At the r2SCAN level, monoclinic CaPbSiO5 (#15) shows a ΔEf of -2.4 eV/atom.
According to r2SCAN, Ca2Hf3O8 (C2/m) has a mass density of 6.75 g/cc, a formation energy ΔEcp relative to the most competing phases of 62 meV atom⁻¹ and an E_coh of 7.16 eV/atom.
According to r2SCAN, hexagonal Nb2In2C (#194) has a calculated band gap of 0.0 eV.
At the r2SCAN level, trigonal LiRu9 (#164) shows a net magnetization of 0.0 Bohr magnetons per atom.
At the r2SCAN+U level, trigonal Mn4V2O9 (#165) shows a calculated band gap of 0.9 eV.
At the r2SCAN+rVV10 level, orthorhombic GdSeI (#59) shows a mass density of 5.59 g/cc, a formation energy ΔEcp relative to the most competing phases of 7 meV atom⁻¹ and an E_coh of 4.72 eV/atom.
At the r2SCAN level, trigonal Mg6Ni3CdZn2Sb3Te6 (0001) (#156) (remark: on the first side of (0001), nearest to Cd and Ni) shows a r2SCAN activation energy for H2 dissociation from the gas phase of 0.26 eV and a DFT-r2SCAN transition-state energy for bond cleavage in H2 of 0.26 eV.
According to r2SCAN+D4, rhombohedral Lu2Te3 (#166) has a volume of 33 Å³/atom.
At the r2SCAN level, tetragonal Fe6CoGe (#123) shows a ΔEf of -0.1 eV/atom.
At the HSE06+D3 level, tetragonal AgCuI2 (#122) shows a net magnetization of 0.0 Bohr magnetons per atom.
According to r2SCAN+rVV10, hexagonal Ir2Te3S (#194) (non-spin-polarized) has a volume of 23 Å³/atom.
At the HSE06 with spin-orbit coupling level, orthorhombic HgBe2Te3 (#36) shows a difference between the direct and fundamental band gaps (HSE06+SOC) of 0.03 eV and a HSE06 energy gap without minus with spin-orbit interaction of 0.18 eV.